Computed values

formula; symmetry; case; functional; remark; result; experimental value
litharge (plumbous oxide); -; Ga-for-Pb substitution, 1 in 16; HSE06@PBE; -; "calculated width of the largest electronic gap close to EF 1.175 eV; calculated energy gap between occupied and unoccupied states 0.954 eV; M_tot per cell 1 Bohr magnetons; maximum spin magnetic moment on a single atom 0.179 Bohr magnetons"; undoped PbO (α-PbO litharge, tetragonal, P4/nmm): band gap 1.92 eV
ordered In0.5Al0.5Te; P-6m2; -; MACE-MPA-0+D3(BJ) (machine-learned potential); -; formation energy from the elements -0.27 eV/atom; -
ordered Ga0.5Al0.5N; Pmn21; -; PET-OMat-S (machine-learned potential); -; V/N 11.2 Å³ per atom; -
Li2AgIn2; R3m; neutral Li antisite on the In site (next to 4 Ag, 3 In and 7 Li), 35-atom cell, from the pure elements; PBE+D3; doubtful: it includes the strain energy of another functional's geometry; defect formation enthalpy ΔHf -0.33 eV; -
HfGe2 (hafnium digermanide); -; (001) surface slab, about 9 Å thick, with Nb for the outermost Hf; DFT-LDA; -; "average nearest-neighbor distance 2.598 angstrom; distance between the outermost atomic planes 7.727 angstrom; minimum distance d_min from a substitution site to any atom in the rest of the slab 2.562 angstrom"; -
Pb2ZrTiO6; Amm2; -; DFT (PBE); doubtful; c-axis lattice parameter 8.883 angstrom; -
ordered In0.25Ga0.75N; P3m1; neutral N vacancy (site 3 of 4), 32-atom cell; DFT (PBEsol); doubtful; "M_tot per cell 0.235 Bohr magnetons; maximum spin magnetic moment on a single atom 0.009 Bohr magnetons"; -
TaNb3; Fm-3m; (110) surface, 9.4 Å film; DFT (PBE); -; DOS near EF (about ±0.2 eV) 1.348 states/eV per atom; -
B2NP(11-20) surface; R3m; 8.7 Å film; HSE06@PBE; -; E_vac − E_CBM 4.09 eV; -
SrNi2As2(100) surface; I4/mmm; 8.3 Å film; DFT (PBE); -; DOS near EF (about ±0.2 eV) 0.695 states/eV per atom; -
ZrSe2 (zirconium(IV) selenide); P21/c; -; PET-MAD-S 1.6 (machine-learned potential); -; V/N 24.1 Å³ per atom; -
LaIn3(111) surface; Pm-3m; 8.2 Å film; DFT (PBEsol); -; "average nearest-neighbor distance 3.194 angstrom; film thickness (nucleus to nucleus) 5.391 angstrom; separation of the closest pair of atoms 3.112 angstrom"; -